Simulation summary

| Formula | Space group | System | Functional | Remark | Result |
|---|---|---|---|---|---|
| clean (110) surface of tantalum | - | Si atom (in H2Si2; bonded to H and Si, and to 4 Ta of the surface; one of 2 alike) of reacted Si2H6 (split into H2Si2 (on Ta) and 4 × H (on Ta)), coverage 0.81 × 10¹⁴ cm⁻² | PBEsol ΔSCF on r²SCAN+rVV10 geometries | its lab check passed, but had no case like this; other products may be lower | Si 2p3/2 core-level binding energy (CLBE, Fermi-level reference, aligned to one measured peak) 98.91 eV |
| aqueous HF/H₃PO₄ etching of the Si–O bond of Si(OH)₃-OB(OH)₂ (borosilicate glass cluster model) | - | associative route in 1 M pre-associated etchant with 3 extra explicit solvent waters, an alternative to the lowest-lying route located | ωB97M-V/C-PCM//B3LYP-D4 | this method missed its lab check | Gibbs free energy barrier at 25 °C (largest rise from the reactants or any preceding minimum) 82.1 kJ/mol |
| zinc-blende AlAs | F-43m | interstitial H next to interstitial H, charge 0, atom: Al with 4 As at 2.45 to 2.49 Å, 2.3 Å from the defect | r²SCAN ΔSCF | such values missed their lab check, which had only other elements; one k-point can split like atoms by about 0.3 eV | Al 2p XPS chemical shift relative to the defect-free host 0.04 eV; Al 2p BE shift due to initial-state effects, relative to the perfect lattice 0.06 eV; core-hole screening component of the aluminum 2p XPS chemical shift vs. the defect-free crystal -0.02 eV |
| tetragonal Ru₂Al₃ | I4/mmm | niobium diffusion via vacancies, Nb substituting for Ru together with an Ru vacancy as the initial state, whose lowest-energy solute-vacancy complex places Nb on an Al site | optB86b-vdW on r²SCAN geometries | not checked against measurements; the host rearranges differently round the pair and the lone vacancy | solute–vacancy binding energy (positive = attractive) 0.18 eV |
| Hf₀.₇₅Zr₀.₂₅O₂:Ge (3.12 cat%) in the monoclinic P21/c phase | - | zero external stress, random alloy modelled by one Hf₂₃Zr₈GeO₆₄ SQS | r2SCAN | not checked against measurements | shortest axis of the pseudocubic unit cell 5.117 angstrom; intermediate edge length of the pseudocubic cell 5.166 angstrom; largest pseudocubic lattice parameter 5.320 angstrom |
| vitreous Zr₂Al₂O₇ | - | one Ar atom, at rest in the lowest-energy site of one cell, centered 1.25 Å from the nearest atom of the pristine glass, shortest contact Ar–Al 2.37 Å | r²SCAN+rVV10 | a learned potential made the glass; bonds of the glass change | net Bader charge of the argon atom -0.09 e; max. glass-atom displacement 1.47 angstrom; strain energy E_strain of the host glass 1.00 eV; residual strain energy after gas removal 0.66 eV |
| initial intermediate of aqueous acid hydrolysis with H₃O⁺ of the Ge-O bond in Ge(OH)₃-OGe(OH)₃, a cluster model for GeO₂ | - | 1 further explicit water, etchant at 1 mol/L, associative path; at this point: adduct | B3LYP-D4/C-PCM | - | Ge–O distance to the leaving group 1.785 angstrom |
| non-crystalline In–Ga–Zn oxide with [In]:[Ga]:[Zn] = 1:4:1 | - | O atom (bonded to 3 Ga and 1 Zn; 2.61 Å from the defect) at an O vacancy (charge 0; the missing O was bonded to 2 Ga and 1 Zn; nearest metals Ga at 1.6 Å, Zn at 1.7 Å, Ga at 2.2 Å, Ga at 2.6 Å and In at 3.3 Å) | HSE06 on r²SCAN geometries | such values missed their lab check; a learned potential made the glass | electric quadrupole coupling constant C_Q of the O-17 nucleus -2.98 MHz |
| tetragonal niobium trialuminide (NbAl₃) | I4/mmm | D0₂₂, uniaxial deformation normal to (001) with the transverse lattice clamped | r2SCAN | not checked against measurements; approximate; only a few wavevectors were tested | soft-phonon-limited theoretical strength (true stress) 29.4 GPa; nominal tensile strain at the onset of instability 16.6 % |
| amorphous InGaO_x (In/Ga = 1/2) | - | O atom (bonded to 1 In and 2 Ga at 1.86 to 2.08 Å), quenched, defect-free, sample ID 4 | HSE06 on r²SCAN geometries | such values missed their lab check; a learned potential made the glass | electric quadrupole coupling constant C_Q of the O-17 nucleus 4.32 MHz |
| ordered Hf₀.₅Zr₀.₅O₂ | Pc | pair made of a tantalum dopant on a hafnium site and an aluminum dopant on a hafnium site (Ta_{Hf}–Al_{Hf}), atomically ordered alloy, global-minimum geometry for each charge state q | DD-r²SCAN | the supercell may bias an open shell's anisotropy; not checked against measurements | formation energy shift per percent of tensile biaxial (001) strain, q = -1, at E_F = E_V 69 meV/%; linear coefficient of E_f(ε) for uniaxial stress in the [100] direction, ε > 0 in tension, charge state -1, ε_F at the VBM 16 meV/% |
| hydroxylated monoclinic HfO2(-111), with 2.3 terminal OH and 2.3 bridging OH per nm² | - | surface Hf atom (bonded to 6 O, and to F of the adsorbate; 1.6 Å below the adsorbate-free surface's top heavy atom) beside intact adsorbed CF2, coverage 0.76 per nm² | HSE06 ΔSCF on r²SCAN+rVV10 geometries | its lab check passed, but had no case like this; at best metastable, as a reacted form is lower; a bond of the surface opens; less sure for a transition metal in a compound | ΔE_B(Hf 4f7/2) relative to the substrate line 0.42 eV |
| vitreous GeS₂ | - | one N2 molecule, bottleneck of one cell, d(center–nearest atom) = 2.39 Å in the unperturbed host, guest–host d_min = 2.88 Å for N···S | r²SCAN+rVV10 | not checked against measurements; a learned potential made the glass; the top is approximate, as no saddle converged | E_a for permeation (highest transition state on the easiest route through the glass vs. the free gas) 0.65 eV; diffusion energy barrier ΔE_diff (top of the easiest pathway through the glass, with the lowest-energy site as zero) 0.83 eV; permeation-barrier zero-point correction ΔE_ZPE 0.04 eV |
| diffusion of the pair of substitutional P and a vacancy on Si sites along the (131) twin boundary in C54 TiSi2 | - | with a the shortest axis and c the longest | RPBE | not checked against measurements | migration activation energy E_a,m parallel to [101̄] 1.68 eV; migration barrier in the plane, perpendicular to [101̄] 1.68 eV; minimum migration barrier over directions, relative to the bulk value 1.08 eV; migration barrier in the easiest direction minus the bulk's, plus the segregation energy -0.17 eV |
| gas-phase silyl group transfer between RhCl₃ and SiHCl₃ producing Rh(SiCl₃)Cl₂ and HCl | - | - | PBE0-D3(BJ)//ωB97X-D3(BJ) | not checked against measurements; a ground state's spin is unsure | enthalpy barrier at 298 K with respect to the free reactants on the singlet potential energy surface -69.1 kJ/mol |
| α-cristobalite SiO₂(101) with 4.9 single Si-OH groups per nm² | - | reaction O-H* + Ni(iPr-amd)2 → O-Ni(iPr-amd)* + HiPr-amd (first ligand exchange; iPr-amd = N,N'-diisopropylacetamidinato), surface supercell of 1.63 nm² | r²SCAN+rVV10 | - | zero-point vibrational contribution to ΔE_ads in the pre-reaction state 0.04 eV; zero-point vibrational energy (ZPVE) correction to the reaction energy between separated reactants and separated products 0.05 eV |
| calcium and zirconium co-doped Al₀.₇₅Sc₀.₂₅N, hexagonal BN-like polymorph with planarity enforced, 8.33% and 8.33% of cation sites respectively | - | zero external stress, random alloy modelled by one Al₂₈Sc₁₂Zr₄Ca₄N₄₈ SQS | r²SCAN+rVV10 | - | volume/cation 23.12 Å3; c/a ratio 1.253 |
| 4-atom Bi nanocluster on the (0001) face of 4H-SiC, with one hydrogen atom bound to each outermost silicon atom | - | non-reacted adsorption configuration | PBEsol | the same calculation in r2SCAN+rVV10 missed its lab check | total energy difference, heaped or upright configuration minus flat-lying configuration -1.87 eV |
| H + Ta(CH₃O)₅ → H₂ + Ta(CH₃O)₄(HCHO) (abstraction, gas phase) | - | - | PW6B95-D3(BJ)//ωB97X-D3(BJ) | the same calculation in ωB97M-V missed its lab check on activation energies | enthalpy of the doublet transition state relative to the separated reactants at 298 K 10.9 kJ/mol |
| decomposition of surface-bound RuOF₄ to surface-bound RuF₄ and O on Ru(0001) with 5.9 coadsorbed CH₃ per nm² | - | A = 1.02 nm² | harmonic transition-state theory on rev-vdW-DF2 | this method missed its lab check on clean surfaces' barriers; any barrier to entering the layer is left out; may be too fast, as any rise to the separated fragments isn't counted | log10 of the reactive sticking coefficient at 300 °C, neglecting site blocking by the layer 0.0 |
| HF₂⁻-mediated Si–O bond scission in the SiO₂ model cluster Si(OSiH₃)F₂-OSiH₃ in water | - | extra explicit waters: 6, etchant: 1 M, mechanism: associative | LC-ωPBE-D3(BJ)/SMD//B3LYP-D4 | this method missed its lab check | Gibbs free energy of the reactant complex relative to the separated reactants at 25 °C 29.9 kJ/mol; relative Gibbs energy of TS1 (Si-F formation, 25 °C, separated reactants taken as zero) 31.8 kJ/mol; G(first intermediate, adduct) − G(separated reactants) at 25 °C 6.1 kJ/mol; free energy of the Si–F bond-forming/H-transfer transition state TS2 at 25 °C relative to the reactants at infinite separation 37.2 kJ/mol; Gibbs free energy of the second intermediate (adduct) relative to the separated reactants at 25 °C 6.3 kJ/mol; Gibbs energy of the third reaction intermediate (adduct) minus the summed Gibbs energies of the individual reactants at 25 °C -0.2 kJ/mol |
| pristine AlN(101̄0) | - | F atom (bonded to C, and to Al of the surface; F-C 1.50 Å, F-surface Al 1.95 Å) of intact adsorbed hexafluoroacetylacetone (enol), coverage 1.08 × 10¹⁴ cm⁻² | HSE06 ΔSCF on r²SCAN+rVV10 geometries | its lab check passed, but had no case like this; at best metastable, as a reacted form is lower | F 1s binding energy (referenced to the vacuum level of the adsorbate-free surface, calibrated to one measured line) 692.76 eV |
| non-crystalline In–Ga–Zn oxide with [In]:[Ga]:[Zn] = 5:1:6 | - | In atom (bonded to 5 O at 2.07 to 2.23 Å), quenched, defect-free, sample ID 6 | HSE06 on r²SCAN geometries | such values missed their lab check, which had only other elements; a learned potential made the glass; the sign means little, as η is near 1 | ¹¹⁵In quadrupolar coupling constant C_Q 296 MHz |
| [Hg(SO₄)₂(H₂O)₄]²⁻ dissolved in water | - | octahedral, singlet, ligand bound by 2 sulfuryl O; ligand, in any protonation state: sulfate | B3LYP-D4/C-PCM with no outer waters | - | d(O–H) of the most positively charged hydrogen 0.970 angstrom; zero-point vibrational energy 345.5 kJ/mol; coordination number of Hg 6 |